{"formula": "isolated neutral Co–Rb diatomic system", "case": "lowest electronic state found, classical scattering, repulsive part of the potential, vs. center-of-mass energy", "xc": "scalar-relativistic MP2", "remark": "not checked against measurements; far from CCSD(T), as second order isn't enough", "σ_m at 100 eV [Å²]": 3.63, "σ_m at 300 eV [Å²]": 2.34, "σ_m at 1000 eV [Å²]": 1.33, "σ_m at 3000 eV [Å²]": 0.678}
{"formula": "low-density amorphous InGaZnO₄ (5.24 g/cm³)", "case": "In atom (bonded to 4 O; 2.98 Å from the defect) at an O vacancy (charge +2; the missing O was bonded to 1 In and 2 Ga; nearest metals Ga at 1.9 Å, Ga at 2.0 Å, In at 2.6 Å, In at 3.0 Å and Zn at 3.5 Å)", "xc": "DFT (r2SCAN)", "remark": "not checked against measurements; a learned potential made the glass; without the cell's charged background, about 0.2 eV higher per unit of positive charge; with the core hole its sign may differ", "initial-state In 1s core-level binding energy shift relative to the In average in the defect-free film [eV]": 0.46, "initial-state In 1s core-level binding energy shift relative to the same atom in the defect-free structure [eV]": 0.46}
{"formula": "Si₃₆N₂₂C₂₈H₅₄ model of a-SiCN:H at 39 at% H", "case": "reaction Si-CH3 + HCl → Si-Cl + CH4 of one molecule with one Si-CH3 bond, one representative site: d(Si–C) = 1.87 Å, attacked Si neighbors 4 C, leaving C neighbors 3 H + 1 Si, ∠Si–C–X = 111°, 111°, 112° from this bond", "xc": "transition-state theory on r2SCAN+rVV10", "remark": "not checked against measurements; the glass is a bond-switching model; a higher saddle may lie on the way; no tunnelling or back reaction", "common logarithm of the preexponential factor A in s⁻¹ (T = 25 °C, zero-point contribution included)": 13.3, "log10 rate coefficient (s⁻¹, molecule already at the bond, 400 °C)": -2.0, "log10 of the rate in s⁻¹, normalized per bond, at the equilibrium gas loading for 1 bar and 400 °C": -4.9, "common logarithm of the preexponential factor A in s⁻¹ (T = 400 °C, zero-point contribution included)": 13.1, "log10 rate coefficient (s⁻¹, molecule already at the bond, 900 °C)": 4.4, "log10 of the rate in s⁻¹, normalized per bond, at the equilibrium gas loading for 1 bar and 900 °C": -0.2}
{"formula": "wurtzite GaN with Yb on 8.33% of the cation sites", "case": "stress-free, one quasi-random Ga44Yb4N48 cell, single domain", "xc": "r2SCAN+rVV10", "remark": "not checked against measurements", "piezoelectric modulus e33 [C m⁻²]": 1.08, "piezoelectric modulus e31 [C m⁻²]": -0.50, "piezoelectric modulus e15 [C m⁻²]": -0.30, "clamped-film piezoelectric coefficient e31,f [C m⁻²]": -0.85}
{"formula": "Ge5 Ru3 Y2", "sg": "Ibam", "case": "after r2SCAN structural relaxation, unit cell with c < a < b", "xc": "HSE06 + Boltzmann transport with a constant relaxation time", "remark": "the same calculation in r2SCAN missed its lab check on Hall coefficients for a constant mean free path; this method found a gap on its coarse mesh, which may be false; the mean Hall coefficient's sign depends on the scattering that is assumed; so anisotropic that a polycrystal's value can lie far from the mean", "ordinary low-field Hall coefficient R_H for B ∥ a at 295 K (negative for electrons) [×10⁻¹⁰ m³/C]": -18.9, "normal Hall coefficient at 295 K (low field along b, negative for n-type conduction) [×10⁻¹⁰ m³/C]": 9.34, "low-field ordinary Hall coeff. (295 K, B ∥ c, n-type negative) [×10⁻¹⁰ m³/C]": 1.82, "low-field ordinary Hall constant at 295 K, averaged over field directions (positive if hole-like) [×10⁻¹⁰ m³/C]": -2.58}
{"formula": "cubic rocksalt (B1) Al₀.₆₇Sc₀.₃₃N doped with germanium on 18.8% of the cation sites, charge-balanced by vacancies on 6.25% of the cation sites", "case": "zero pressure, one Al₂₀Sc₁₆Ge₉N₄₈ SQS", "xc": "r2SCAN+rVV10", "remark": "this method missed its lab check", "energy difference from the wurtzite phase, E − E_wurtzite [meV per formula unit]": 125.7}
{"formula": "α-cristobalite SiO₂(101) at a coverage of 4.9 Cl nm⁻²", "case": "reaction SiMe3(NMe2) → SiMe3* + NMe2* (opening one of the surface's Si-O bonds; SiMe3(NMe2) = (dimethylamino)trimethylsilane), A = 1.63 nm² per cell", "xc": "optB88-vdW//r2SCAN+rVV10", "remark": "r2SCAN+rVV10 missed its lab check on barriers", "transition-state energy relative to the adsorbed state [eV]": 2.79, "ΔE_TS (vs. separated reactants) [eV]": 2.21}
{"formula": "a free-standing (110) film of 4 cation layers cut from tetragonal (P42/nmc) HfO2", "case": "indexed on a 3.6 × 3.6 × 5.2 Å cell, bare, held to its symmetry", "xc": "r2SCAN+rVV10", "remark": "not checked against measurements; keeps its phase only while its symmetry is held", "cation interlayer distance d_1,2, counted from the surface and averaged over the two sides of the slab [Å]": 2.592, "cation interlayer distance d_2,3, counted from the surface and averaged over the two sides of the slab [Å]": 2.554}